formula; symmetry; case; theory; result
Ba2MnGa2O6; R-3m; at 5 GPa; MACE-MPA-0 (machine-learned potential); volume per atom 15.3 Å³ per atom
ZnV4C2As; P-6m2; -0.75% [11-20] uniaxial strain; r2SCAN; "electronic density of states near the Fermi level (within about 0.2 eV) 0.516 states/eV per atom; strain energy Es 0.553 meV per atom; tension-positive uniaxial stress -2.145 GPa"
NaAg2AlCl6; R3; -; AM05; average electron effective mass 0.35 m₀
GaNb3N; Cmcm; -1.6% isotropic strain within the (001) plane; HSE06; calculated bandgap 0.00 eV